Simulation summary

Q: What does DFT (r2SCAN) give for hexagonal Y3Ta2Si3 (P6_3/mcm)?
A: The ΔH_f is -0.60 eV atom⁻¹.